## Al4Li8As (space group #160)
PBE results
net spin moment: 0.00 μ_B/atom